Computed values

We ran MACE-MPA-0 (machine-learned potential) on SnGaAlMgAs4 (No. 82) (P = 2 GPa) and found that its lowest zone-center optical phonon frequency (negative if imaginary) is 68.95 cm-1.

When InNi6Sb (No. 187) is calculated with vdW-DF2, the lowest zone-center optical phonon frequency (negative if imaginary) is 78.50 cm-1.

We ran HSE06+D3(BJ) on NbOClBr2 (No. 5) (-1.6% uniaxial deformation along [100]) and found that its lowest zone-center optical phonon frequency (negative if imaginary) is 43.18 cm-1.

When VMgCl6 (No. 148) (in the MgCrCl6 lattice) is calculated with GGA-PBEsol, the lowest zone-center optical phonon frequency (negative if imaginary) is 105.9 cm-1.

When ordered Cs0.5Li0.5S (No. 44) is calculated with GGA-PBEsol, the lowest zone-center optical phonon frequency (negative if imaginary) is 65.91 cm-1, the direction-averaged optical dielectric constant is 2.942 and the static refractive index n(0) averaged over directions is 1.715.

We ran PET-OMat-S (machine-learned potential) on Zn3S2Te (No. 119) and found that its lowest zone-center optical phonon frequency (negative if imaginary) is 56.36 cm-1, its mean κ_lat (T = 300 K) is 8.832 W m-1 K-1, its in-plane (⊥ c) lattice thermal conductivity at 300 K is 10.04 W m-1 K-1 and its mean κ_lat of the monoisotopic crystal at T = 300 K is 9.166 W m-1 K-1.

When MoVTa2 (No. 225) is calculated with GGA-PBEsol, the lowest zone-center optical phonon frequency (negative if imaginary) is 153.2 cm-1.

When Fe2Pd3Cu (P4/mmm) (on the lattice of Fe2Pd3Au) is calculated with HSE (remark: doubtful: the run may have ended in a false, metastable or unconverged electronic or spin state), the lowest zone-center optical phonon frequency (negative if imaginary) is -124.3 cm-1.